Calculated properties

Q: What does harmonic transition-state theory on rev-vdW-DF2 give for the reaction SiH3N(CH3)2* → N(CH3)2* + SiH3* on Si-terminated Mo3Si(110) (remark: this method missed its lab check on barriers; the barrier may be too low, as DFT didn't follow the whole path)?
A: The 200 °C forward rate constant, log10(k/s⁻¹) is -1.8, the 300 °C forward rate constant, log10(k/s⁻¹) is 1.0, the 400 °C forward rate constant, log10(k/s⁻¹) is 2.9, the log10 kb (s⁻¹ per site, unit coverages) at 300 °C is 3.7 and the base-10 logarithm of the reactive sticking coefficient at 300 °C is 0.0.

Task: estimate the r²SCAN+rVV10 result for the (101) surface of polar orthorhombic (Pca21) Hf0.5Zr0.5O2 (polar axis c, with water at a chemical potential of -1.5 eV from a free molecule's energy at 0 K, lowest termination found, mean of both sides, with H⁺ taken off on the polarization's positive face and H⁺ added on its negative one) (remark: not checked against measurements).
Answer: water coverage 5.4 H2O per nm²

Q: What does harmonic transition-state theory on RPBE//rev-vdW-DF2 give for the elementary step SiCl3N(CH3)2* → N(CH3)2* + SiCl3* on the Ru/Si-terminated (110) surface of RuSi in the CsCl structure type (remark: only an estimate, as no saddle converged)?
A: The log10 kb (s⁻¹ per site, unit coverages) at 300 °C is -5.8 and the base-10 logarithm of the reactive sticking coefficient at 300 °C is -26.4.

Task: estimate the ωB97M-V//ωB97X-D3(BJ) result for the gas-phase dissociation Zr(NMe2)(OH)⁺ → Zr(NMe2) + OH⁺ (remark: not checked against measurements; a ground state's spin is unsure).
Answer: dissociation energy at 0 K 12.75 eV

Task: estimate the CCSD(T)//ωB97X-D3(BJ) result for the gas-phase dissociative ionization e⁻ + AlMe2(PH3) → AlMe(PH3) + CH3⁺ + 2 e⁻ (remark: not checked against measurements).
Answer: thermochemical threshold Eth(0 K) 11.93 eV

Q: What does r²SCAN ΔSCF on HSE06 geometries give for a Si atom (bonded to 4 C at 1.84 to 1.91 Å; 1.8 Å from the defect's centre; 1.1 Å into the 4H-SiC from the interface) at a C dangling bond (backed by three Si) (charge 0; spin moment 1 μB; 1.4 Å into the 4H-SiC from the interface) in a stack of SiO2 on 4H-SiC(1-100) (remark: atoms' shifts narrowly missed their lab check; one small model of the interface; the mean of any spin-split line; the frozen core made Si's shifts 12% too large in test molecules)?
A: The Si 2p chemical shift relative to the same atom in the absence of the defect is -0.07 eV.

Q: What does RPBE on r²SCAN geometries give for neutral V(Si) in tungsten disilicide [I4/mmm] (remark: not checked against measurements; may not be converged with the cell's size)?
A: The formation energy referenced to bulk Si is 1.80 eV.

Q: What does HSE06 give for V(Si)-V(C) in 3C-silicon carbide [F-43m] (3C polytype, charge +1, spin 3/2, about C3v symmetry, nucleus: Si with 3 C at 1.86 to 1.87 Å, 3.78 Å from the atom with the most spin, mean of 3 alike) (remark: a state with opposed spins is lower; not HSE06's ground state; the isotropic part lacks core polarization)?
A: The isotropic hyperfine constant a(²⁹Si) is -1.26 MHz and the ²⁹Si dipolar hyperfine coupling T (A∥ = a_iso + 2T) is -0.33 MHz.

Q: What does CCSD(T)//ωB97X-D3(BJ) give for gaseous MoCpF (name: (cyclopentadienyl)fluoromolybdenum) (remark: not checked against measurements)?
A: The VIE is 6.83 eV, the adiabatic IP is 6.69 eV, the electron affinity (vertical) is 0.63 eV, the adiabatic electron affinity is 0.70 eV and the VDE of the anion is 0.70 eV.

Q: What does ωB97M-V//ωB97X-D3(BJ) give for the ionizing collision of an electron with a free IrF(CO)2 molecule producing Ir(CO)2 + F⁺ + 2e (remark: not checked against measurements)?
A: The thermochemical threshold Eth(0 K) is 21.97 eV.

Q: What does rev-vdW-DF2 give for GeH4 adsorbed on bare Mo(110) (coverage 0.89 per nm², reacted: split into GeH (on Mo) and 3 × H (on Mo), 3 Ge-H bonds opened)?
A: The shortest adsorbate–surface Ge–Mo distance is 2.52 Å.

Task: estimate the ωB97X-D3(BJ) result for gaseous SiF2(OH)2⁺ (doublet, cation of: difluorodihydroxysilane).
Answer: net Hirshfeld charge on the Si atom 0.80 e, charge on each fluorine atom by Hirshfeld partitioning -0.11 e, Hirshfeld charge per hydroxo ligand 0.21 e, Si Hirshfeld spin population 0.01, Hirshfeld spin population on each F atom 0.00 and net Hirshfeld spin on each coordinated OH group 0.49

Q: What does LAK on r²SCAN geometries give for an O atom (bonded to 1 In and 2 Ga; 2.56 Å from the defect) at interstitial H (charge +1; as a hydroxyl; nearest metals Ga at 2.4 Å, In at 2.6 Å, In at 2.9 Å, Zn at 3.0 Å and Ga at 3.1 Å) in In-Ga-Zn oxide (amorphous, 2:3:1 metal atomic ratio) (remark: such values missed their lab check; a learned potential made the glass; includes a lasting rearrangement of the glass)?
A: The C_Q(¹⁷O) is 4.89 MHz.

Q: What does r2SCAN give for W diffusion by exchange with a vacancy in zirconium [P63/mmc] (Zr-site substitutional–vacancy pair, vacancy also on the Zr site)?
A: The magnetic moment of W in the lowest-energy state is 0.0 μ_B, the relaxation volume in the lowest-energy state is -20.3 Å^3 and the closest W-Zr contact in the lowest-energy structure is 2.97 Å.

Q: What does ωB97M-V//ωB97X-D3(BJ) give for gaseous CaF⁻ (anion of: calcium monofluoride)?
A: The spin multiplicity of the lowest electronic state is 1.

Task: estimate the r²SCAN ΔSCF on r²SCAN+rVV10 geometries result for an O atom (bonded to H and C, and to Cu of the surface) of intact adsorbed ethylene glycol on bare Cu(111) (coverage 1.14 per nm²) (remark: not checked against measurements).
Answer: core-level O 1s binding-energy shift (relative to O bonded to H and C in gaseous glycol, 1.42 Å from its heavy neighbour, after adding the adsorbate-free surface's work function) -0.91 eV, initial-state part of the O 1s shift (relative to O bonded to H and C in gaseous glycol, 1.42 Å from its heavy neighbour, after adding the adsorbate-free surface's work function) 2.06 eV and final-state (screening) part of the O 1s shift (relative to O bonded to H and C in gaseous glycol, 1.42 Å from its heavy neighbour, after adding the adsorbate-free surface's work function) -2.97 eV

Task: estimate the r²SCAN+rVV10 on rescaled rev-vdW-DF2 geometries result for substitutional Ru at a top-layer Si site of the Si-terminated C54-TiSi2(111) surface (indices refer to a cell with a < b < c) (remark: the same calculation in rev-vdW-DF2 missed its lab check on pure metals; the clean surface is partly reconstructed).
Answer: substitution energy of Ru for Si relative to bulk Ru and bulk Si 1.07 eV and energy of the impurity at this site relative to the same kind of site 4.4 Å deep (negative means more stable here) 0.02 eV

Q: What does r²SCAN+rVV10 give for the ligand transfer F* + AlCl2(CH3) → Cl* + AlFCl(CH3), which hands Cl to a top Ga atom (originally bonded to 3 F and 2 O) on fluorinated β-Ga2O3(010), with 11.6 F per nm² (1.37 nm² cell) (remark: not checked against measurements; the surface is metastable, as it has a lower form)?
A: The adsorption energy of the reactant in the initial state, negative when bound is -2.62 eV, the reaction energy from the separated reactants to the separated products is -0.63 eV, the energy of the adsorbed product state with respect to the separated reactants is -2.68 eV and the energy to desorb the gaseous product is 2.05 eV.

Q: What does RPBE + defect scattering theory give for Ag(Si) in cobalt disilicide [Fm-3m] (remark: not checked against measurements)?
A: The Δρ0/c in the dilute limit is 18.5 μΩ cm per at.%.

Q: What does ωB97M-V/SMD//B3LYP-D4 give for the first transition state for Si-O bond cleavage by HF with H3O⁺ in the SiO2 cluster model Si(OH)2F-OSiH3 in water (3 further explicit waters, etchant at 1 mol/L, its parts already together, associative path; at this point: Si-F forms and H transfer)?
A: The Si-O WBO (bond to leaving group) is 0.73, the IAO charge on the central Si atom is 1.98 e, the q_IAO(leaving O) is -1.02 e and the Wiberg bond index of the forming Si–F bond is 0.18.

Q: What does DD-PBE0 give for low-density a-InGaZnO4 (5.24 g/cm³) with interstitial O (at a site where it rests at charge 0 as a peroxide ion, with O bonded to Zn at 1.96 Å, Zn at 2.10 Å, In at 2.23 Å, and O bonded to Zn at 2.01 Å, In at 2.32 Å) (remark: a learned potential made the glass; not checked against measurements, and a related check on crystals missed; one site in one model)?
A: The transition level (0/2-) below Ec is 1.46 eV and the transition level (0/2-) above Ev is 2.45 eV.

Q: What does optB88-vdW//rev-vdW-DF2 give for the reaction Ni(CH2CHCH)* → Ni* + CH2CHCH* on Al/Ni-terminated NiAl(110) precovered with 6.4 Al(CH3) per nm² (cell cross-section 0.94 nm^2) (remark: this method puts whole depositions too far uphill; the layer rearranges into a higher form than its reference, and a lower one may exist; an adsorbed state may be short-lived)?
A: The energy of reaction with all species adsorbed separately is -0.24 eV.

Task: estimate the transition-state theory on HSE06-D3(BJ)//r²SCAN+rVV10 result for the reaction [C4H9S]* + HfCl4 → Cl* + [C4H9S]HfCl3 at a full inhibitor layer of butanethiol (bound by BuSH → C4H9S* + H*; 0.7 per nm²) on amorphous SiO2 dried to 1.4 free OH per nm², with strained Si atoms exposed (cell footprint 1.45 nm², gas pressure set to 10 Pa) (remark: not checked against measurements; one patch of a glass that a learned potential made; the slab has a lower form; with estimated vibrations).
Answer: base-10 logarithm of the per-site net rate in s⁻¹ at 150 °C, assuming no competing reactions -6.5, base-10 logarithm of the per-site net rate in s⁻¹ at 250 °C, assuming no competing reactions -5.2 and base-10 logarithm of the per-site net rate in s⁻¹ at 350 °C, assuming no competing reactions -4.5

Q: What does r2SCAN give for V_O with added H near the a-Al2O3/a-InGaZn4O7 interface (in the amorphous InGaZn4O7, 6.4 Å away from interface 1) (remark: one site in one model; a lower structure may be missing; the passivant doesn't stay bonded at the defect; includes a wider rearrangement of the stack; not checked against measurements)?
A: The binding energy Eb referenced to an isolated H atom, positive for a bound state, with the defect charge unchanged at +2 is 2.99 eV, the H binding energy with EF at the valence band edge of a-InGaZn4O7 (free-atom reference, positive = bound) is 4.37 eV and the energy released on binding a free H atom, with the Fermi level at mid-gap of amorphous InGaZn4O7 is 3.71 eV.